First-principles data

## orthorhombic BaCrO4 (Pnma), ISPIN = 1
r2SCAN+U results
ρ_calc: 4.55 g/cc
experimental value: BaCrO4 (orthorhombic, Pnma): density = 4.498 g/cm³ (288 K)

## (110) orthorhombic Nd3AlSe6 surface (Cmc21)
r2SCAN+rVV10 results
specific surface energy: 0.65 J/m2